DFT results

| compound | space group | theory | lattice parameter a [Å] | lattice constant c [Å] | ρ_calc [g/cc] | average nearest-neighbor distance ⟨dNN⟩ [Å] |
|---|---|---|---|---|---|---|
| PdAu2In4 | R-3m, No. 166 | r²SCAN | 4.337 | 28.81 | 10.19 | 2.763 |